Simulation summary

trigonal YAlN2 (space group P3m1) by GW (G0W0 from PBE) -> calculated bandgap 2.5 eV